Calculated properties

Na5P3O10 (C2/c), holes | HSE06+SOC (remark: The holes are so heavy that they may hop rather than move in bands, which the calculation assumes) | Seebeck coefficient S at T = 900 K and doping concentration 1e+18 cm⁻³: 849 uV/K | Seebeck coefficient S at T = 900 K and doping concentration 1e+19 cm⁻³: 650 uV/K | Seebeck coefficient S at T = 900 K and doping concentration 1e+20 cm⁻³: 452 uV/K | Seebeck coefficient S at T = 900 K and doping concentration 1e+21 cm⁻³: 250 uV/K
Rb$_3$(B$_{12}$H$_{12}$)Br (R-3m), conduction electrons | r2SCAN+SOC | Seebeck coefficient S at T = 900 K and doping concentration 1e+18 cm⁻³: -531 uV/K | Seebeck coefficient S at T = 900 K and doping concentration 1e+19 cm⁻³: -335 uV/K | Seebeck coefficient S at T = 900 K and doping concentration 1e+20 cm⁻³: -156 uV/K
Cu2ZnSnS4 (I-42m), holes | r2SCAN+SOC (remark: The undoped crystal's own electrons and holes change the coefficient by 10 μV/K or more up to 10¹⁹ per cm³ at 600 K and up to 10²⁰ at 900 K, and the second set's often at heavier doping and lower temperature too. Those values, of which some even have their sign reversed, hang on the gap, and on giving electrons and holes the same relaxation time. r2SCAN usually makes a gap too narrow. HSE06 gives these bands a gap of 1.16 eV) | Seebeck coefficient S at T = 900 K and doping concentration 1e+18 cm⁻³: -100 uV/K | Seebeck coefficient S at T = 900 K and doping concentration 1e+19 cm⁻³: 72 uV/K | Seebeck coefficient S at T = 900 K and doping concentration 1e+20 cm⁻³: 334 uV/K | Seebeck coefficient S at T = 900 K and doping concentration 1e+21 cm⁻³: 174 uV/K
In$_4$SiS$_4$ (Cc), conduction electrons | r2SCAN+SOC (remark: The undoped crystal's own electrons and holes change the coefficient by 10 μV/K or more up to 10¹⁸ per cm³ at 900 K, and the second set's often at heavier doping and lower temperature too. Those values hang on the gap, and on giving electrons and holes the same relaxation time. r2SCAN usually makes a gap too narrow. HSE06 gives these bands a gap of 1.18 eV) | Seebeck coefficient S at T = 900 K and doping concentration 1e+18 cm⁻³: -400 uV/K | Seebeck coefficient S at T = 900 K and doping concentration 1e+19 cm⁻³: -490 uV/K | Seebeck coefficient S at T = 900 K and doping concentration 1e+20 cm⁻³: -298 uV/K | Seebeck coefficient S at T = 900 K and doping concentration 1e+21 cm⁻³: -105 uV/K